Simulation summary

[MACE-MPA-0 (machine-learned potential)] Np2Pt2Sn (P4/mbm): bulk elastic modulus = 108 GPa
[HISS] Sr2NiCuP2 (P-6m2): bulk elastic modulus = 78 GPa